Calculated properties

Calculations on Au₃Sn₄ (space group C2/m, No. 12) with DFT (PBEsol) yield a formation energy of -0.2 eV per atom.
With HSE12s, we obtain for Cl substituting for I (site 2 of 2) in InSnI3 (space group Cmcm) (1 in 18) a calculated widest gap near the Fermi level of 2.215 eV and a calculated gap between filled and empty levels of 2.215 eV.
With rMS-RPBEl, we obtain for Mg₂ZrSc₅Ru₄ (space group I4/mmm, No. 139) a calculated band gap of 0.0 eV.
With vdW-DF-cx, we obtain for a V_Cl⁰ center in lithium chloride (space group P6₃/mmc, No. 194) (48-atom supercell) a net spin moment of the cell of 1 μB and a largest spin moment on one atom of 0.120 μB.